Compound & Symmetry & Case & Functional & Remark & Result \\
\hline
α-cristobalite SiO2(101) with 4.9 single silanols per nm² & - & band of the torsion of OH bonded to Hf (the higher in wavenumber of 2 such; one mode per cell) at the reacting site before the step O-Hf(C5H5)(OH)2* + H2O → O-Hf(OH)3* + CpH (earlier: HfCp(NMe2)3 binds at O-H and loses NMe2 as HNMe2, then H2O replaces the grafted group's NMe2 with OH, releasing HNMe2 (twice)), 1.6 nm² cell & r²SCAN+rVV10 & not checked against measurements; less sure, as it couples to atoms that were held & infrared intensity I⊥ (per cell, field perpendicular to the surface plane) 53 km/mol \\
one C guest atom on suspended monolayer graphene with a six-vacancy pore (one ring) & - & - & r²SCAN+rVV10 & not checked against measurements; roughly relaxed, and needn't be a minimum or a saddle & E_rel at the neck of the widest channel, free-atom reference -1.62 eV \\
bare rutile-phase SnO2 (110) substrate & - & C atom (in C3H9Si; bonded to 3 H and Si; C-Si 1.88 Å) of reacted SiMe3Cl (split into C3H9Si (on O) and Cl (on Sn)), at a coverage of 0.78/nm² & r²SCAN on r²SCAN+rVV10 geometries & other products may be lower & ground-state QTAIM charge of C -0.76 e; Bader atomic charge q(C) in the core-hole final state, hole charge counted -1.38 e; Bader electrons gained by the adsorbate upon core-hole creation (overestimates the charge transfer) 0.11 \\
w-AlN & - & nearest-neighbor Li_Al–Li_Al pair, charge -1, spin 1/2, about C1 symmetry, nucleus: N with 1 N at 1.40 Å, 1 Li at 1.95 Å and 2 Al at 1.95 Å, with the most spin & HSE06 hybrid DFT & the ground state is unsure & a_iso(¹⁴N) 19.6 MHz; ¹⁴N dipolar HFCC A_dip (A∥ = A_iso + 2A_dip) 23.5 MHz; ¹⁴N quadrupole coupling constant e²qQ/h -4.37 MHz; asymmetry of the EFG tensor 0.82; spin density integrated over the atom's Voronoi cell 0.439 electrons; PAW-sphere s spin population of the atom 0.012 electrons \\
gas-phase protolysis Ti(CH3)2Cp2 + HCOOH → Ti(HCOO)(CH3)2Cp + CpH & - & - & ωB97M-V//ωB97X-D3(BJ) & - & Eckart tunnelling factor κ at 100 °C for the highest TS 4.8; Eckart tunnelling factor κ at 200 °C for the highest TS 2.4; Eckart tunnelling factor κ at 300 °C for the highest TS 1.8; Eckart tunnelling factor κ at 400 °C for the highest TS 1.5 \\
heavily Ga-doped diamond (Fd-3m, doping concentration 2.8 × 10²¹ cm⁻³, 1.56% of C lattice sites) & - & periodically doped with neutral impurities, r2SCAN cell parameters from before doping, excluding SOC & r2SCAN meta-GGA & not checked against measurements; its carriers are neither clearly free nor bound & CBM shift upon doping, with host-core alignment 0.083 eV; band-unfolding weight of the CBM state 93 %; gallium character of the conduction band edge 2.7 % \\
a-In–Ga–Zn–O with cation ratio In:Ga:Zn = 1:4:1 & - & Ga atom (bonded to 5 O at 1.85 to 2.16 Å), undefected host, quenched structure no. 3 & r²SCAN with semicore states & such values missed their lab check; a learned potential made the glass & C_Q(⁷¹Ga) -14.8 MHz \\
Ni2Al3 & P-3m1, No. 164 & point defect Ir_Al, most stable of the symmetry-inequivalent sites & optB86b-vdW on r²SCAN geometries & not checked against measurements & solution energy of Ir relative to bulk Ir and bulk Al 1.29 eV \\
bare (1-102)-oriented α-Al2O3 surface & - & etch step CH3F(g) → CH3 (on 1 O) + F (on 1 Al) (CH3F breaking its C-F bond), periodic slab with a lateral area of 1.22 nm² & r²SCAN+rVV10 & not checked against measurements & activation energy from the adsorbed state 1.67 eV; ETS (relative to separated reactants) 0.74 eV; reverse activation energy 2.43 eV \\
4H-SiC & P63mc & Ru on Si's site, on the hexagonal site of Si, net spin 1 μB at charge +1 and 0 μB at charge 0 & HSE06 hybrid DFT & - & mass-weighted displacement ΔQ between charge states +1 and 0 0.50 amu^½ Å; ΔR_max between charge states +1 and 0 0.04 Å \\
CO-precovered Ir(211) (9.1 CO per nm²) with adsorbed OH & - & simulation cell of 1.09 nm² in the surface plane & rev-vdW-DF2 & - & q_ads (Bader) -0.36 e; work function change upon adsorption, ΔΦ -0.03 eV; maximum harmonic vibrational wavenumber of the adsorbate 3612 1/cm \\
V_O with added S near the a-HfO2/a-SiO2 interface & - & d_int = 0.3 Å (in a-HfO2, from interface #1) & HSE06 hybrid DFT & one site in one model & total spin magnetic moment (q = +4) 0.00 μ_B; S–O bond length, the shortest bond of the S atom, in charge state +4 1.459 Å; atomic charge of S in the intrinsic atomic orbital basis, charge state +4 1.01 e \\
hydroxylated (-111) surface of monoclinic ZrO2 with 4.5 bridging OH groups per nm² & - & C atom (in C7H12NZr; bonded to 3 H and N; one of 2 alike) of the adsorbed product of the step O-Zr(C5H5)(NMe2)2* → O-ZrH(C5H5)(NMe2)* + MeN=CH2 (earlier: ZrCp(NMe2)3 binds at O-H and loses NMe2 as HNMe2), at a coverage of 0.75/nm² & PBEsol ΔSCF on r²SCAN+rVV10 geometries & its lab check passed, but had no case like this; the product may have lower forms & C 1s binding energy (referenced to the vacuum level of the adsorbate-free surface, calibrated to one measured line) 290.02 eV \\
amorphous HfO2 with 6.7 OH per nm² & - & surface Hf atom (bonded to 6 O, and to Cl of the adsorbate; 1.4 Å below the adsorbate-free surface's top heavy atom) beside intact adsorbed SiMe2Cl2, coverage 0.84 per nm² & r²SCAN+rVV10 & one small patch, and a learned potential made the glass; at best metastable, as a reacted form is lower; a bond of the surface opens & shortest Hf–O bond 2.02 Å; d_max(Hf–O) 2.22 Å; interatomic distance of the Hf-Cl bond (substrate to adsorbate) 2.79 Å \\
single Ta adatom on 1.5% biaxially tensile-strained Au(111) & - & - & RPBE & not checked against measurements; the adatom is metastable, as it's lower once it enters or rearranges the surface & ΔE_hop, easy direction 0.106 eV; Ea (exchange mechanism, adatom with surface atom) 0.020 eV \\
amorphous In-Ga-O with In:Ga = 1:2 & - & In atom (bonded to 5 O; to 6 O without the defect; 2.05 Å from the defect) at an O vacancy (charge +2; the missing O was bonded to 1 In and 2 Ga; nearest metals In at 2.1 Å, Ga at 2.2 Å, Ga at 2.4 Å, Ga at 3.0 Å and Ga at 3.7 Å) & LAK on r²SCAN geometries & such values missed their lab check, which had only other elements; a learned potential made the glass; includes a lasting rearrangement of the glass & ¹¹⁵In quadrupole coupling C_Q (eQV_zz/h) 289 MHz \\
AlMe2(OiPr) adsorbed on Si(111), with one Cl on each top Si atom & - & coverage 0.87 per nm², reacted: split into AlC4H10OCl (with Cl from the surface, unbound) and CH3 (on Si), 1 Al-C bond opened & ωB97M-V//r²SCAN+rVV10 & not checked against measurements; counts from the monomer, though the vapour can be largely dimers; other products may be lower & reactive adsorption energy from the gas (negative if exothermic) -1.57 eV \\
amorphous Ga-Zn-O with Ga:Zn = 1:1 & - & Ga atom (bonded to 5 O; 3.27 Å from the defect) at an O vacancy holding one H (charge +1; as H on metal; the missing O was bonded to 1 Ga and 3 Zn; nearest metals Zn at 2.0 Å, Zn at 2.0 Å, Ga at 2.1 Å, Zn at 2.1 Å and Ga at 3.2 Å) & LAK on r²SCAN geometries & such values missed their lab check; a learned potential made the glass & C_Q(⁷¹Ga) -24.3 MHz \\
antiparallel bilayer SnS2 sliding from AbC AcB to AbC BaC stacking & - & biaxial strain ε = -2%, site order: bottom to top, uppercase = anion & optB86b-vdW & not checked against measurements & τ_max for interlayer sliding 356 MPa \\
MgZn3Se4 & P-43m & Br on Se's site, an ordered alloy, in the growth that favours it most, with chemical potentials relative to the elements of -1.95 eV for Br and -1.7 eV for Se & r²SCAN with HSE06 band edges + a hydrogenic model with r²SCAN's band mass & not checked against measurements & defect formation energy of the 0 charge state for EF at the valence band edge 1.63 eV \\
polar orthorhombic (Pca21) Hf0.5Zr0.5O2 with Ga on 12.5% of the cation sites and compensating vacancies on 3.12% of the O sites & - & clamped to the polar phase's (001) plane at +2% biaxial strain, in its own lowest orientation, one quasi-random Hf14Zr14Ga4O62 cell & HSE06 on r²SCAN+rVV10 geometries & not checked against measurements; the polar phase is strongly distorted & energy above the polar Pca2_1 film -12.7 meV per formula unit \\
gaseous Mn(allyl) & - & name: (allyl)manganese & binary-encounter-Bethe (BEB) theory on G0W0 levels//ωB97X-D3(BJ) & not checked against measurements & total electron-impact ionization cross section at 50 eV 11.9 Å²; total electron-impact ionization cross section at 70 eV 12.4 Å²; total electron-impact ionization cross section at 100 eV 12.0 Å²; total electron-impact ionization cross section at 200 eV 9.66 Å²; total electron-impact ionization cross section at 500 eV 5.83 Å²; total electron-impact ionization cross section at 1000 eV 3.59 Å² \\
reaction 5 Ti(C6H6)2(g) + 3 SiH3CH3(g) → Ti5Si3(s) + 10 C6H6(g) + 3/2 C2H4(g) + 6 H2(g) & - & - & CCSD(T) with measured sublimation enthalpies and rev-vdW-DF2's formation energy of the solid & - & reaction enthalpy at 298 K -3.44 eV \\
slab model of the tetragonal Hf0.5Zr0.5O2 (001) surface (P42/nmc, free-standing, 6 cation layers) & - & indices defined for lattice constants 3.6, 3.6, 5.2 Å, hafnium and zirconium occupying alternate planes, double-sided adsorption with 4 H2O per side in a 26 Å² cell & HSE06 on r²SCAN+rVV10 geometries & not checked against measurements; it may have no barrier to the lower form; some molecules are loosely bound and turn easily; sensitive to the arrangement of H; only metastable; the k-mesh can miss a band edge & EA (bulk band edge, higher-vacuum-level surface) 2.38 eV; bulk-referenced electron affinity (lower-vacuum-level side) 2.30 eV \\
isolated Cu adatom at the B-type step (triangular microfacet) on Zn(0001) & - & - & transition-state theory on r²SCAN+rVV10 & this method missed its lab check on barriers; only a scale, as the barrier is under 3 kT & hop-over (roll-over) step-descent rate per path at 25 °C 3.7e+11 s⁻¹; hop-over (roll-over) step-descent rate per path at 100 °C 5.2e+11 s⁻¹; hop-over (roll-over) step-descent rate per path at 250 °C 7.7e+11 s⁻¹; hop-over (roll-over) step-descent rate per path at 400 °C 9.5e+11 s⁻¹ \\
reaction HfH(cyclo[CCHCHCHCH])* → Hf(cyclo[CCHCHCHCH])* + H* on Hf/N-terminated HfN(100) & - & - & RPBE//rev-vdW-DF2 & this method puts whole depositions too far uphill & reaction energy E_rxn, non-interacting separate adsorbates 0.85 eV \\
Si2N2O & Cmc21 & N on O's site, net spin 1 μB at charge 0 and 0 μB at charge -1 & HISS & such values missed their lab check & vertical transition energy for radiative electron capture, initial charge state 0 3.58 eV; vertical defect-to-conduction-band transition energy, initial charge -1 5.91 eV; vertical PL energy, valence band hole captured by the defect at q = -1 1.52 eV; vertical photoionization energy for hole emission from charge state 0 3.85 eV \\
clean GaAs(110) & - & etch step *AsH2 + *AsH → *As + AsH3(g) (AsH3 forming from AsH2 and a neighbouring AsH; once the site has reacted with 3 HBr), periodic slab with a lateral area of 1.35 nm² & RPBE//r²SCAN+rVV10 & not checked against measurements; the initial surface may have a lower form; the product's form varies between like surfaces & ΔE for the reaction giving separated products 0.63 eV; ΔE to the adsorbed products, before desorption 0.36 eV \\
reaction Al(CH3CH(CH2)CH3)2(dmap)* → Al(CH3CH(CH2)CH3)(dmap)* + CH3CH(CH2)CH3* on Al-terminated NiAl(100) & - & dmap: 1-dimethylamino-2-propoxide & harmonic transition-state theory on rev-vdW-DF2 & this method missed its lab check on barriers & log10(k1/s⁻¹), forward step, T = 200 °C 7.9; log10(k1/s⁻¹), forward step, T = 300 °C 8.7; log10(k1/s⁻¹), forward step, T = 400 °C 9.3; log10 of the site-normalized backward rate constant in s⁻¹ at unit coverages, 300 °C 2.3; log10 of the reactive uptake coefficient per gas-surface collision at T = 300 °C 0.0 \\
reaction MoCp2* + H* → Mo(Cp)* + CpH* on Si-terminated Mo5Si3(110) & - & - & r²SCAN+rVV10//rev-vdW-DF2 & the same calculation in rev-vdW-DF2 missed its lab check; the saddle is only one stage's, and another may be higher; the barrier may be far too high, as the path may not begin at the reactant's lowest pose; DFT didn't follow the whole path; the saddle is mainly another motion than the bond's breaking & ETS − EIS, with the reactants adsorbed separately as the initial state 2.20 eV \\
a-In–Ga–Zn–O with cation ratio In:Ga:Zn = 2:1:1 & - & In atom (neighbours O at 2.07, 2.15, 2.15, 2.17, 2.20 and 2.23 Å; nearest metal Zn at 2.86 Å), undefected host, quenched structure no. 8 & HSE06 ΔSCF on r²SCAN geometries & not checked against measurements; a learned potential made the glass & In 3d XPS binding energy shift vs. the mean over In atoms in the defect-free film -0.62 eV \\
gaseous Ru(EtCp)Me(CO)2 & - & name: dicarbonyl(ethylcyclopentadienyl)(methyl)ruthenium & binary-encounter-Bethe (BEB) theory on G0W0 levels//ωB97X-D3(BJ) & not checked against measurements & ⟨σ_ion v⟩ for Maxwellian electrons at kT_e = 2 eV 1.2e-15 m³/s; ⟨σ_ion v⟩ for Maxwellian electrons at kT_e = 3 eV 8.1e-15 m³/s; ⟨σ_ion v⟩ for Maxwellian electrons at kT_e = 5 eV 4.7e-14 m³/s; ⟨σ_ion v⟩ for Maxwellian electrons at kT_e = 10 eV 2.3e-13 m³/s \\